{"formula": "C2VZr", "sg": "R-3m", "xc": "DFT-PBEsol", "resistivity ρ at 300 K [μΩ cm]": 36.5}
{"formula": "AlB2-type B2Zr", "xc": "DFT-r2SCAN", "resistivity ρ at 300 K [μΩ cm]": 5.2, "experiment": "resistivity 9.2 μΩ cm (hexagonal)"}
{"formula": "C15 Mo2Zr", "xc": "DFT-r2SCAN", "resistivity ρ at 300 K [μΩ cm]": 13.1}
{"formula": "fcc Ca", "sg": "Fm-3m", "case": "-1.5% biaxial strain in the (001) plane", "xc": "DFT-PBEsol", "resistivity ρ at 300 K [μΩ cm]": 10.2, "experiment": "unstrained Ca (Fm-3m): resistivity 3.42 μΩ cm (298 K)"}
{"formula": "Ga4Sr", "sg": "I4/mmm", "xc": "DFT-PBEsol", "resistivity ρ at 300 K [μΩ cm]": 18.3}
{"formula": "Mo", "case": "+0.75% shear strain between [110] and [001]", "xc": "DFT-PBEsol", "resistivity ρ at 300 K [μΩ cm]": 5.3, "experiment": "unstrained Mo (Im-3m): resistivity 5 μΩ cm"}
{"formula": "CNTi2", "sg": "P4/mmm", "xc": "DFT-r2SCAN", "resistivity ρ at 300 K [μΩ cm]": 15.7}
{"formula": "MoP", "sg": "P-6m2", "case": "at 16 GPa", "xc": "DFT-PBEsol", "resistivity ρ at 300 K [μΩ cm]": 8.3}
{"formula": "Rb", "sg": "Im-3m", "case": "+0.8% biaxial strain in the (111) plane", "xc": "DFT-r2SCAN", "resistivity ρ at 300 K [μΩ cm]": 5.4, "experiment": "unstrained Rb (bcc, Im-3m): resistivity 12.5 μΩ cm (293.15 K)"}
{"formula": "hcp Hf", "case": "+2.25% shear strain between [1-100] and [11-20]", "xc": "DFT-PBEsol", "resistivity ρ at 300 K [μΩ cm]": 31.1, "experiment": "unstrained Hf (P63/mmc): resistivity 32.2 μΩ cm (293 K)"}
{"formula": "purple plague (Al2Au)", "sg": "Fm-3m", "case": "+1.6% biaxial strain in the (110) plane, other dimensions held", "xc": "DFT-PBEsol", "resistivity ρ at 300 K [μΩ cm]": 6.2, "experiment": "unstrained Al2Au (face-centred cubic, Fm-3m): resistivity 7.9 μΩ cm"}
{"formula": "Pt", "sg": "Fm-3m", "case": "+2.4% biaxial strain in the (001) plane, other dimensions held", "xc": "DFT-PBEsol", "resistivity ρ at 300 K [μΩ cm]": 11.1, "experiment": "unstrained Pt (Fm-3m): resistivity 11 μΩ cm (bulk)"}